DFT results

Sn$_{3}$STe$_{2}$ (P-3m1) (+1% uniaxial strain along [0001]) was studied in GGA-PBE (remark: without LO-TO splitting), where its maximum zone-center phonon frequency (no LO-TO splitting) equals 171 cm^-1.

SrFe$_{2}$ZrO$_{6}$ (P4/mmm) was studied in rigid-ion Morse (force field) (remark: without LO-TO splitting), where its maximum zone-center phonon frequency (no LO-TO splitting) equals 885 cm^-1.

Within PET-OMat-S (machine-learned potential), Ni$_{3}$HgC (Pm-3m) (remark: without LO-TO splitting) is found to have a maximum zone-center phonon frequency (no LO-TO splitting) of 478 cm^-1.

Within r²SCAN, ordered Sn$_{0.25}$Si$_{0.25}$Ge$_{0.5}$ (P-4m2) (+1.2% uniaxial strain along [001]) (remark: without LO-TO splitting) is found to have a maximum zone-center phonon frequency (no LO-TO splitting) of 382 cm^-1.